Calculated properties

| Compound | Symmetry | Case | Theory | Remark | Work function φ [eV] |
|---|---|---|---|---|---|
| Pd4W(001) slab | I4/m | slab thickness = 9.6 Å | MS1 | - | 4.85 |
| Ni2Pt(010) slab | C2/m | slab thickness = 5.5 Å | DFT (PBEsol) | - | 5.26 |
| Ni2PdFe2Mn | - | film with its surfaces parallel to the (110) planes, approximately 7 Å thick, with Re on the outermost Mn sites | DFT (r2SCAN) | doubtful | 4.65 |
| ReWS3Se | Cm | 2D form, thickness 1 layer | HSE06+D3(BJ) | doubtful | 4.08 |
| Pd7ScGe2 | - | film with its surfaces parallel to the (100) planes, approximately 8 Å thick, indexed in the ordered unit cell, with Ni on the outermost Pd sites | DFT (r2SCAN) | doubtful: the cells may differ in a second way, such as a distortion that only some of them made, so their differences needn't come from the stated change | 4.35 |
| NiPt2(001) slab | I4/mmm | slab thickness = 11.0 Å | HSEsol | - | 5.71 |
| TaRb2F2Br4(110) slab | C2/m | slab thickness = 17.8 Å | DFT (r2SCAN) | - | 3.67 |
| Hf4C2SbAs(11-20) slab | P-6m2 | slab thickness = 6.7 Å | r2SCAN+D3(BJ)-ATM | - | 3.83 |
| Sn2ZnNi4Y(11-20) slab | R-3m | slab thickness = 8.4 Å | DFT (LDA) | - | 4.31 |
| HfZrPd4In2 | P-6m2 | (11-20) surface, 4.5 Å film | DFT (PBEsol) | - | 4.52 |
| ZnIr2Sc3(101) slab | P4/mmm | slab thickness = 12.1 Å | DFT (LDA) | - | 4.04 |
| Cr2Ti2CN3(11-20) slab | R-3m | slab thickness = 7.4 Å | hybrid DFT (HSE06) | doubtful | 3.88 |
| Ru2TaGe | - | film with its surfaces parallel to the (100) planes, thickness t ≈ 8 Å (ordered-cell indices) | HSE12 | - | 4.67 |
| Zn3Ni2Pd(110) slab | P4/mmm | slab thickness = 5.9 Å | GAM | - | 4.33 |
| Ti2Pt | - | (100) film, about 8 Å thick | hybrid DFT (HSE06) | - | 3.69 |
| GaAgSc | - | film with its surfaces parallel to the (100) planes, ~9 Å thick ({11-20} of the parent hexagonal lattice) | hybrid DFT (HSE06) | - | 4.34 |
| TiSbSe4 | - | neutral Sb vacancy in a sheet, 36-atom cell | HISS | - | 5.85 |
| InZn2La | - | film with its surfaces parallel to the (001) planes, thickness t ≈ 8 Å (ordered-cell indices) | DFT (PBEsol) | - | 3.60 |
| VSe2 | - | I_Se in a sheet, 4.17% I-doped | DFT (PBEsol) | doubtful | 5.25 |
| Ni6Sc2Si | - | film with its surfaces parallel to the (100) planes, approximately 8 Å thick, indexed in the ordered unit cell, with Pt on the outermost Ni sites | HSEsol | - | 4.60 |
| CaPtAl | Pbcm | (010) surface, 3.8 Å film | BEEF-vdW | doubtful | 3.55 |
| GaRu2V2(001) slab | Cmcm | slab thickness = 8.3 Å | DFT (r2SCAN) | - | 4.80 |
| InAg3Mg2(010) slab | Cmmm | slab thickness = 20.8 Å | hybrid DFT (HSE06) | - | 4.29 |
| Hf5N4(100) slab | I4/m | slab thickness = 10.6 Å | DFT (PBEsol) | - | 2.86 |